Simulation summary

According to CCSD(T)//ωB97X-D3(BJ), the ZrCl3 + I⁺ + 2e⁻ channel in the electron ionization of gas-phase ZrCl3I (remark: not checked against measurements; includes a large, rough spin-orbit shift) has a thermodynamic energy threshold E_thr at 0 K of 13.62 eV.
At the r²SCAN+rVV10 level, vacancy-compensated Ba-doped Pca2₁ HfO2, Ba on 3.12% of cation sites and vacancies on 1.56% of O sites ((001) film, ε_xx = ε_yy = +3%, single SQS cell (Hf31BaO63), lowest unconstrained switching pathway found, 32 f.u. switched) (remark: not checked against measurements) shows a ferroelectric switching barrier of 43.0 meV per formula unit.